Computed values

An O atom (bonded to 2 In and 1 Zn; 2.58 Å from the defect) at interstitial H (charge -1; as a hydroxyl; nearest metals Zn at 2.6 Å, Zn at 2.6 Å, In at 2.7 Å, In at 2.7 Å and Zn at 3.0 Å) in indium zinc oxide (amorphous, 1 In per 1 Zn) was studied in LAK on r²SCAN geometries (remark: such values missed their lab check; a learned potential made the glass; it may ionize in a larger cell; metals trap two of the electrons, and in HSE06 such forms are almost never as stable as charge +1; includes a lasting rearrangement of the glass), where its ¹⁷O QCC (C_Q) equals -3.12 MHz.